Calculated properties

| compound | case | functional | remark | segregation energy relative to a substitutional site in bulk Mo (negative = favorable segregation) [eV] |
|---|---|---|---|---|
| bcc Mo Σ13 (431)[-111] symmetric tilt grain boundary containing Pd | Mo substitutional site, 3.5 Å off the boundary plane, 1 solute/1.01 nm² | r²SCAN | this method missed its lab check | -0.17 |